First-principles data

According to DFT (r2SCAN), ordered Sn2.5Ge0.5N4 (space group Pm) (remark: doubtful: the cell and its end members may not have kept one structure) has a mixing energy relative to Ge3N4 and Sn3N4 in the P63/m structure of 35.02 meV atom⁻¹.